Simulation summary

1. TiCr2 (Fd-3m): HSEsol density of states within about 0.2 eV of the Fermi level 0.342 states/eV per atom
2. VFeCo₄S₈ (R3m): DFT-HSE06 (remark: doubtful: it includes the strain energy of another functional's geometry) formation energy -0.34 eV/atom
3. AlNi₂CaSi (I-4m2): AM05 density of states within about 0.2 eV of the Fermi level 0.566 states/eV per atom
4. IrHfSr₂O₆ (C2/m): DFT-HSE06 volume 12.9 Å³/atom
5. PbRhSc₃Y₃Si (P-6), -3.6% equibiaxial strain in (0001), other strain components zero: AM05 computed band gap 0.00 eV
6. CaSeO₄ (calcium selenate) (I4₁/a): HSE06@PBE computed smallest direct gap 5.505 eV
7. elpasolite cesium sodium scandium chloride: mBEEF (remark: doubtful: the result may have an error that comes from the set-up or the analysis) mean electron effective mass 4.02 m_e
8. Al₅Ni₄Ti (P4/mmm): DFT-PBEsol (remark: without LO-TO splitting) highest zone-center phonon frequency 373 cm-1